Computed values

r²SCAN gives cubic Fe4WZn [F-43m] a volume of 12.5 Å³ per atom.